First-principles data

Formula  Case  Method  Remark  s-electron gain inside the atomic sphere vs. the same atom with no defect
a-InGaZnO4 (low density, 5.53 g/cc)  In atom (with a share of the trapped electrons; neighbours O at 2.16, 2.18, 2.18 and 2.34 Å; nearest metal Zn at 2.57 Å; 2.91 Å from the defect) at interstitial H (charge -1; as a hydroxyl; nearest metals Ga at 2.4 Å, Zn at 2.5 Å, Ga at 2.7 Å, In at 2.9 Å and Zn at 3.0 Å)  r2SCAN  a learned potential made the glass; metals trap two of the electrons, and in HSE06 such forms are almost never as stable as charge +1; includes a lasting rearrangement of the glass  0.18